fcc Cu(100)/trigonal CaCd2Sb2(0001) interface, fit 3
functional: r2SCAN+rVV10
remark: this method failed a lab check: work of separation
work of separation per unit area: 1.54 J/m^2